Simulation summary

Calculations on gallium replacing zinc (site 5 of 7) in Zn7S4Se2Te (R3m) (sublattice concentration 1/21) with DFT (PBEsol) yield a substitution energy of 1.4 eV.